DFT results

Na4Cu5O10 (space group C2/m) was studied in r²SCAN, where its volume equals 12.0 Å³ per atom.
monoclinic ScSn2Bi3 (space group Pm) was studied in r²SCAN+rVV10, where its density equals 7.71 g/cm³, its energy above competing phases equals 44 meV/atom, its cohesive energy equals 3.38 eV/atom and its states at Fermi level equals 0.13 per eV per atom.
Within r²SCAN, the (110) monoclinic BaTi2Te4 surface (space group C2/m) is found to have a surface energy of 0.29 J/m².
tetragonal La2CuMnPO2Te (space group P4/nmm) was studied in HSE, where its calculated least direct gap equals 1.38 eV.